Computed values

We ran r2SCAN on TmPt3 [Pm-3m] (remark: 4f moments left out) and found that its total magnetic moment per atom is 0.00 μ_B/atom.
We ran HSE06 on Si$_{2}$BP [I$\bar{4}$2d, No. 122] and found that its total magnetic moment per atom is 0.00 μ_B/atom.
When MnGa$_{2}$I$_{8}$ [C2/m, No. 12] is calculated with r2SCAN+U+rVV10, the total magnetic moment per atom is 0.00 μ_B/atom.
We ran r2SCAN on Ti$_{2}$Sn [I4/mcm, No. 140] and found that its total magnetic moment per atom is 0.00 μ_B/atom.
We ran HSE06 on Ag$_{2}$Se [Pnma, No. 62] and found that its total magnetic moment per atom is 0.00 μ_B/atom.
When Heusler YAg$_{2}$In is calculated with r2SCAN, the total magnetic moment per atom is 0.00 μ_B/atom.
We ran r2SCAN on Nb$_{4}$SiB [P4/mcc, No. 124] and found that its total magnetic moment per atom is 0.00 μ_B/atom.
We ran r2SCAN on Sc3SbSe2 [C2/c] and found that its total magnetic moment per atom is 0.00 μ_B/atom.
We ran PBEsol on LaRhGe [Pnma, No. 62] and found that its total magnetic moment per atom is 0.00 μ_B/atom.
We ran r2SCAN+rVV10 on ZrSI [Cmcm] and found that its total magnetic moment per atom is 0.00 μ_B/atom.
We ran r2SCAN on GaOF [P41212] and found that its total magnetic moment per atom is 0.00 μ_B/atom.
We ran r2SCAN on La3Ag5Zn6 [Immm] and found that its total magnetic moment per atom is 0.00 μ_B/atom.
We ran HSE06 on HgCd$_{2}$S$_{3}$ [Cc, No. 9] and found that its total magnetic moment per atom is 0.00 μ_B/atom.
When Ta7Nb [I4/mmm] is calculated with r2SCAN, the total magnetic moment per atom is 0.00 μ_B/atom.
When Ti$_{3}$Se$_{4}$ [C2/m, No. 12] is calculated with r2SCAN+rVV10 (remark: the magnetic order is undecided), the total magnetic moment per atom is 0.00 μ_B/atom.
When CeNi2Sn2 [P4/nmm] is calculated with r2SCAN, the total magnetic moment per atom is 0.00 μ_B/atom.
When NaSrBr$_{3}$ [R$\bar{3}$, No. 148] is calculated with r2SCAN, the total magnetic moment per atom is 0.00 μ_B/atom.
We ran r2SCAN+rVV10 on Er6MnBi2 [P-62m] (remark: 4f moments left out) and found that its total magnetic moment per atom is 0.11 μ_B/atom.
When Ru$_{2}$HfSi [Fm$\bar{3}$m, No. 225] is calculated with r2SCAN, the total magnetic moment per atom is 0.00 μ_B/atom.
When RbInTe$_{2}$ [I4/mcm, No. 140] is calculated with HSE06+D3, the total magnetic moment per atom is 0.00 μ_B/atom.
We ran r2SCAN on Fe$_{5}$Ni$_{7}$ [C2/m, No. 12] and found that its total magnetic moment per atom is 1.60 μ_B/atom.
We ran r2SCAN on D022-TiGa$_{3}$ [I4/mmm, No. 139] and found that its total magnetic moment per atom is 0.00 μ_B/atom.
When YMoO$_{3}$ [Pnma, No. 62] is calculated with r2SCAN+rVV10, the total magnetic moment per atom is 0.00 μ_B/atom.
We ran r2SCAN+U on Ca$_{8}$ZnBeFe$_{6}$Si$_{16}$O$_{48}$ [C2, No. 5] (remark: the magnetic order is undecided) and found that its total magnetic moment per atom is 0.10 μ_B/atom.